DFT results

Crystal & Space group & Case & Theory & Result \\
\hline
trigonal MoSiC$_2$ & P3m1, trigonal & Al substitutional on Si (site 2 of 2), substituted fraction x = 1/8 & DFT (r2SCAN) & unit cell dimension a 3.140 Å; unit-cell edge length c 10.92 Å; average nearest-neighbor distance at the 4-coordinate dopant site 2.004 Å; ΔV$_{atom}$/V$_{atom}$ 0.968 % \\
monoclinic InSc$_5$N$_6$ & C2/m, monoclinic & - & DFT (PBEsol) & unit cell dimension a 16.48 Å; lattice parameter b 3.188 Å; unit-cell edge length c 5.507 Å \\
rhombohedral NbTaLi$_2$O$_6$ & R3, rhombohedral & - & DFT (PBE) & unit cell dimension a 5.250 Å; unit-cell edge length c 14.45 Å; density 5.541 g/cm³; mean nearest-neighbour distance 1.960 Å; mean interatomic distance between lithium and its 6 nearest neighbouring atoms 2.231 Å \\
trigonal ordered In$_{0.75}$Ga$_{0.25}$Sb & P3m1, trigonal & Te substitutional on Sb (site 3 of 4), Te doping level: 6.25% & DFT (PBEsol) & unit cell dimension a 4.561 Å; unit-cell edge length c 14.84 Å; average nearest-neighbor distance at the 4-coordinate dopant site 2.847 Å; ΔV$_{atom}$/V$_{atom}$ 0.906 % \\
tetragonal ordered Ta$_{0.6}$Nb$_{0.4}$C & I4/mmm, tetragonal & B substitutional on C (next to 4 Nb and 2 Ta), B doping level: 10% & DFT (PBE) & unit cell dimension a 3.176 Å; unit-cell edge length c 22.46 Å; average nearest-neighbor distance at the 6-coordinate dopant site 2.262 Å; ΔV$_{atom}$/V$_{atom}$ 0.738 % \\
Hf2AuCuSi4 & P-4m2 & Mn substituting for Cu, 1 in 4 & DFT (PBEsol) & unit cell dimension a 3.718 Å; unit-cell edge length c 9.027 Å; average nearest-neighbor distance at the 8-coordinate dopant site 2.595 Å; ΔV$_{atom}$/V$_{atom}$ 0.258 % \\
Si$_2$C$_3$ & - & (001) slab, thickness ≈ 8 Å & DFT (PBEsol) & unit cell dimension a 3.001 Å; lattice parameter b 15.55 Å; mean nearest-neighbour distance 1.645 Å; thickness d from the bottommost to the topmost atom 8.511 Å \\
In4PAs2Sb & Cmmm & - & DFT (r2SCAN) & unit cell dimension a 8.223 Å; lattice parameter b 11.51 Å; unit-cell edge length c 4.001 Å; density 6.679 g/cm³; mean nearest-neighbour distance 2.811 Å; mean interatomic distance between indium and its 6 nearest neighbouring atoms 2.874 Å \\
monoclinic Mo$_3$TiS$_6$Se$_2$ & Cm, monoclinic & - & PBE+D3(BJ) & unit cell dimension a 11.18 Å; lattice parameter b 6.466 Å; unit-cell edge length c 6.151 Å; density 5.367 g/cm³; mean nearest-neighbour distance 2.418 Å; interaxial angle β in the conventional cell 107.4 degrees \\
damiaoite (In$_2$Pt) & - & Al substitutional on In, substituted fraction x = 1/16 & DFT (r2SCAN) & unit cell dimension a 6.383 Å; average nearest-neighbor distance at the 4-coordinate dopant site 2.656 Å; ΔV$_{atom}$/V$_{atom}$ -1.302 % \\
rhombohedral ordered Al$_{0.5}$Ga$_{1.5}$O$_3$ & R3, rhombohedral & Sn substitutional on Al, substituted fraction x = 1/4 & DFT (PBEsol) & unit cell dimension a 5.019 Å; unit-cell edge length c 13.51 Å; average nearest-neighbor distance at the 6-coordinate dopant site 2.095 Å; ΔV$_{atom}$/V$_{atom}$ 4.158 % \\
titanium(IV) sulfide & - & atomically thin sheet & DFT (PBEsol) & unit cell dimension a 3.350 Å; thickness d from the bottommost to the topmost atom 2.853 Å \\